Computed values

DFT (LDA) run on MgPb2S2Se2Sn (P2_1/m), 2 + 2 superlattice (remark: doubtful: it includes the strain energy of another functional's geometry) finished: formation energy from the elements = -0.79 eV/atom
r2SCAN-L run on ordered Zr0.5Ti0.5Nb2Cd (P-4m2), 1 + 1 superlattice (remark: doubtful: it includes the strain energy of another functional's geometry) finished: formation energy from the elements = 0.13 eV/atom
DFT-PBEsol run on Nb4Se3S3 (Pm), 1 + 1 superlattice finished: formation energy from the elements = -1.06 eV/atom
PET-OMAD-S (machine-learned potential) run on Ca2Ir2In (Immm) finished: formation energy from the elements = -0.42 eV/atom
DFT (LDA) run on V4MnCrAl2 (P-4m2), 1 + 1 superlattice (remark: doubtful: it includes the strain energy of another functional's geometry) finished: formation energy from the elements = -0.17 eV/atom
rVV10 run on S4TaW (R3m), 1 + 1 superlattice finished: formation energy from the elements = -1.01 eV/atom
r2SCAN+SOC run on AlCa2La2Zn2 (R-3m), 2 + 2 superlattice (remark: doubtful: it includes the strain energy of another functional's geometry) finished: formation energy from the elements = -0.17 eV/atom
DFT-PBEsol run on CoCrTi2 (P4/mmm) finished: formation energy from the elements = -0.24 eV/atom
WC run on Ni4Si (Cmmm) (remark: doubtful: it includes the strain energy of another functional's geometry) finished: formation energy from the elements = -0.21 eV/atom
optPBE-vdW run on Cu4GeSe6Ti (Cm) (remark: doubtful: it includes the strain energy of another functional's geometry) finished: formation energy from the elements = -0.39 eV/atom
hybrid DFT (HSE06) run on zinc germanium phosphide (ZnGeP2) (R3m) (remark: doubtful: it includes the strain energy of another functional's geometry) finished: formation energy from the elements = -0.16 eV/atom; vs measured: ZnGeP2 (I-42d): formation enthalpy = -96.7 kJ/mol
vdW-DF2 run on ordered Mg0.75Zn0.25Se0.5S0.5 (Pm), 2 + 2 superlattice finished: formation energy from the elements = -1.41 eV/atom